DFT results

RPBE run on diffusion of the pair of substitutional Si and a vacancy on Ta sites along the (0001) twin boundary in WC-type TaN (remark: not checked against measurements; not relaxed in its magnetic state) finished: lowest activation energy for migration along the boundary minus that in the bulk = -0.01 eV, migration barrier in the easiest direction minus the bulk's, plus the segregation energy = -1.06 eV